First-principles data

Formula & Case & Theory & Remark & Surface energy per unit area (mean of both faces, relative to the crystal and free NH3 at 0 K) [J m-2] & Relative energy ΔE taking the bulk m-phase (P21/c) and isolated NH$_3$ at 0 K as zero [meV per cation] & Average adsorption energy E$_{ads}$ per NH$_3$ molecule, referenced to the clean slab (negative if favourable) [eV] \\
\hline
a free-standing (111) film of 5 cation layers cut from monoclinic (P21/c) HfO2 & with 1 NH3 taken up on each face per 49 Å² cell & PBEsol on r2SCAN+rVV10 geometries & not checked against measurements & 0.90 & 271.6 & -1.534 \\